crystal, system, theory, remark, (+3/+1) charge transition level above the VBM of InP [eV], (+2/+1) charge transition level above the VBM of InP [eV]
P vacancy near the Al₂O₃/In-terminated InP(001) interface, "2.0 Å into InP from interface 1 (cation-terminated top (001) face of InP, in contact with Al₂O₃)", DFT-HSE06, one site in one model; one charge is only metastable; includes a wider rearrangement of the stack; this method missed its lab check, -0.01, -0.60